At the DFT-LDA level, a (100)-oriented Si2 Ti1 Zr1 surface (Pmn2_1) (thickness t = 7.5 Å) (remark: doubtful: it includes the strain energy of another functional's geometry) shows a surface energy of 2.2 J/m².
At the r2SCAN+rVV10 level, a niobium-for-hafnium substitution in Hf1 S4 Sn1 (P-3m1) (1 out of 4) (remark: doubtful) shows a net spin moment of the cell of 1 μB and a largest spin moment on one atom of 0.709 μB.
At the DFT (PBE) level, a (11-20)-oriented Al1 Ga1 P2 surface (P3m1) (thickness t = 5.8 Å) shows a surface energy of 0.8 J/m².
According to DFT-LDA, a sheet of HfS3 (P21/m) (1 layer) has an electron affinity of 5.2 eV.